perovskite CaTiO3 with 1 N for O and 1 F for O in 8 formula units, lowest arrangement found, stress-free, space group P1, pseudocubic axes a ≤ b ≤ c by DFT (PBEsol) (remark: not checked against measurements; functionals disagree on how polar it is; the cell is polar, so this may be a frozen ferroelectric's response; includes local shifts around the defects) => polarization estimated from nominal ionic charges 7.5 μC/cm²
O vacancy near the amorphous Al2O3/amorphous InGaZn4O7 interface, 1.3 Å into the amorphous Al2O3 from interface 2, total charge +2, reaction: H in the O vacancy + H on a nearby anion → the vacancy + H2 by HISS (remark: one path at one site in one model; may include a change elsewhere in the stack; not checked against measurements) => Ea,rev 1.20 eV
O vacancy with 2 added H atoms near the amorphous HfO2/amorphous InGa3Zn2O8 interface, distance from interface 1 into the amorphous HfO2: 2.0 Å by HISS (remark: one site in one model; includes a wider rearrangement of the stack; a lower structure may be missing; the passivant doesn't stay bonded at the defect; not checked against measurements) => DFT reaction energy of passivation against H2 molecules, EF at mid-gap in amorphous InGa3Zn2O8 (negative values exothermic) -4.10 eV
gaseous AsCl2(NEt2), name: dichloro(diethylamino)arsine by ωB97M-V//ωB97X-D3(BJ) => As 4p character of the excess-electron orbital in the relaxed anion 69 %, N 2p character of the excess-electron orbital in the relaxed anion 14 %, Cl 3p character of the excess-electron orbital in the relaxed anion 12 %, r_rms of the extra electron's orbital in the relaxed anion 1.9 Å
beta-Ga2O3, N interstitial defect (N_i), charge +2, spin 1/2, about C1 symmetry, nucleus: Ga with 6 O at 1.89 to 2.21 Å, 2.78 Å from the atom with the most spin by DD-PBE0 on HSE06 geometries => CQ(⁶⁹Ga) 20.0 MHz, Voronoi spin population of the atom 0.004 electrons
anatase TiO2 supercell of 8 formula units with 1 O replaced by N and 1 H added interstitially, lowest-energy ordering found, mechanically free, monoclinic Cm, ideal anatase axes chosen so that a ≤ b by r2SCAN+rVV10 (remark: not checked against measurements) => lattice parameter along the a axis 3.767 Å, b-axis length 3.794 Å, unit-cell dimension c 9.552 Å, Vf.u. 34.13 Å3, maximum angular distortion of the unit cell from 90° 0.4 degrees
the gas-phase dissociation ZnMe(NiPr2) → Zn(NiPr2) + CH3 by PBE0-D3(BJ)//ωB97X-D3(BJ) (remark: not checked against measurements) => bond dissociation energy at 0 K 3.18 eV
isolated neutral Ar–Os atom pair, most stable electronic state found by scalar-relativistic r2SCAN => relative energy E_rel of the second-lowest vs. the lowest electronic configuration found at 0.9 Å 0.28 eV, relative energy E_rel of the second-lowest vs. the lowest electronic configuration found at 1 Å 0.66 eV, relative energy E_rel of the second-lowest vs. the lowest electronic configuration found at 1.4 Å 0.67 eV, relative energy E_rel of the second-lowest vs. the lowest electronic configuration found at 1.5 Å 0.17 eV, relative energy E_rel of the second-lowest vs. the lowest electronic configuration found at 1.6 Å 0.01 eV, relative energy E_rel of the second-lowest vs. the lowest electronic configuration found at 2 Å 0.14 eV